Computed values

compound, symmetry, method, remark, result
TeAsBr, P63mc, MACE-MPA-0+D3(BJ) (machine-learned potential), -, elastic constant C44 7.20 GPa; Hill-averaged Poisson ratio 0.264
indium gallium nitride In5Ga2N7, "I-4m2, No. 119", DFT (PBEsol), -, elastic constant C44 90.06 GPa; Hill-averaged Poisson ratio 0.314; empirically estimated Vickers hardness 9.467 GPa; aggregate compressional wave velocity VP 5.842 km/s; polycrystalline transverse sound velocity 3.043 km/s; Debye temperature from elastic constants 418.5 K
Ga4AlSb5, I-4, PET-OMAD-S (machine-learned potential), -, elastic constant C44 35.68 GPa; Hill-averaged Poisson ratio 0.266; empirically estimated Vickers hardness 4.077 GPa; aggregate compressional wave velocity VP 3.993 km/s; polycrystalline transverse sound velocity 2.256 km/s; Debye temperature from elastic constants 244.2 K
ikunolite (Bi4S3), R-3m, PET-OMAD-S (machine-learned potential), -, elastic constant C44 25.77 GPa; Hill-averaged Poisson ratio 0.314; aggregate compressional wave velocity VP 2.789 km/s; polycrystalline transverse sound velocity 1.453 km/s; Debye temperature from elastic constants 160.6 K
F3O3Rb3Te, "R3, No. 146", SevenNet-l3i5 (machine-learned potential), -, elastic constant C44 15.77 GPa; Hill-averaged Poisson ratio 0.328; aggregate compressional wave velocity VP 3.348 km/s; polycrystalline transverse sound velocity 1.696 km/s; Debye temperature from elastic constants 208.4 K
intermetallic PtAg2Cu4, "I4/mmm, No. 139", MACE-MPA-0 (machine-learned potential), -, elastic constant C44 64.83 GPa; Hill-averaged Poisson ratio 0.338; aggregate compressional wave velocity VP 4.062 km/s; polycrystalline transverse sound velocity 2.011 km/s; Debye temperature from elastic constants 267.9 K
HfTiAsP, P63mc, PET-OMat-S (machine-learned potential), -, elastic constant C44 124.0 GPa; Hill-averaged Poisson ratio 0.235; aggregate compressional wave velocity VP 5.552 km/s; polycrystalline transverse sound velocity 3.266 km/s; Debye temperature from elastic constants 414.0 K
V2Ru, I4/mmm, PET-OMAD-S (machine-learned potential), -, elastic constant C44 101.4 GPa; Hill-averaged Poisson ratio 0.310; aggregate compressional wave velocity VP 6.489 km/s; polycrystalline transverse sound velocity 3.402 km/s; Debye temperature from elastic constants 482.3 K
niobium palladium germanide NbPdGe, "I4/mmm, No. 139", MACE-MPA-0 (machine-learned potential), -, elastic constant C44 47.84 GPa; Hill-averaged Poisson ratio 0.356; aggregate compressional wave velocity VP 5.229 km/s; polycrystalline transverse sound velocity 2.471 km/s; Debye temperature from elastic constants 327.2 K
lithium zirconium iodide Li2ZrI6, "R-3, No. 148", PET-OMAD-S+D3(BJ) (machine-learned potential), -, elastic constant C44 11.28 GPa; Hill-averaged Poisson ratio 0.228
intermetallic W4Cu, "I4/m, No. 87", EAM (force field), -, elastic constant C44 128.5 GPa; Hill-averaged Poisson ratio 0.272; aggregate compressional wave velocity VP 4.789 km/s; polycrystalline transverse sound velocity 2.681 km/s; Debye temperature from elastic constants 356.6 K
As4Ga4HgTe, "R3m, No. 160", PET-OMat-S (machine-learned potential), -, elastic constant C44 20.83 GPa; Hill-averaged Poisson ratio 0.282; aggregate compressional wave velocity VP 3.892 km/s; polycrystalline transverse sound velocity 2.144 km/s; Debye temperature from elastic constants 240.1 K
intermetallic HfFe5, "F-43m, No. 216", DFT (PBEsol), -, elastic constant C44 103.1 GPa; maximum local spin moment 2.821 μB; Hill-averaged Poisson ratio 0.289; aggregate compressional wave velocity VP 5.558 km/s; polycrystalline transverse sound velocity 3.026 km/s; Debye temperature from elastic constants 432.9 K
Li2CdPbBr6, R3, PET-OMat-S (machine-learned potential), -, elastic constant C44 7.88 GPa; Hill-averaged Poisson ratio 0.338; aggregate compressional wave velocity VP 2.625 km/s; polycrystalline transverse sound velocity 1.298 km/s; Debye temperature from elastic constants 141.4 K
Sc4Al3, P6/mmm, PET-OMat-S (machine-learned potential), -, elastic constant C44 31.52 GPa; Hill-averaged Poisson ratio 0.269; aggregate compressional wave velocity VP 6.089 km/s; polycrystalline transverse sound velocity 3.424 km/s; Debye temperature from elastic constants 414.4 K
InO6SbTe, "P312, No. 149", DFT-LDA, doubtful: it relaxed to a cell whose proportions differ from the given one's by over 8%, elastic constant C44 16.38 GPa; Hill-averaged Poisson ratio 0.317; aggregate compressional wave velocity VP 4.169 km/s; polycrystalline transverse sound velocity 2.156 km/s; Debye temperature from elastic constants 289.4 K